First-principles data

HBr on rutile TiO2(110) with a chlorinated surface of 2.6 terminal and 2.6 bridging Cl per nm² (coverage 0.87 per nm², intact) was studied in r²SCAN+rVV10 (remark: at best metastable, as a reacted form is lower in r2SCAN+rVV10), where its min. d(Br–Ti), adsorbate Br to surface Ti equals 2.94 angstrom, its shortest hydrogen bond donated by the adsorbate's Br-H group, H···Cl distance equals 2.21 angstrom and its largest change in Br–H bond distance upon adsorption equals 0.027 angstrom. atomic Br adsorbed on Si/Ti-terminated C54-TiSi2(131) (axes a < b < c) was studied in rev-vdW-DF2, where its minimum bond length from adsorbed-species bromine to surface titanium equals 2.39 angstrom. SiBr3Cl adsorbed on Si-terminated TiSi(210) (axes b < c < a) was studied in rev-vdW-DF2, where its minimum bond length from adsorbed-species bromine to surface titanium equals 2.77 angstrom, its adsorbate Cl–Si bond length equals 2.05 angstrom and its maximum Si–Br bond distance in the adsorbate equals 2.29 angstrom. CH3Br* on N/Ti-terminated TiN(100) was studied in rev-vdW-DF2, where its minimum bond length from adsorbed-species bromine to surface titanium equals 2.89 angstrom, its adsorbate C–H bond length equals 1.09 angstrom and its adsorbate C–Br bond length equals 1.97 angstrom.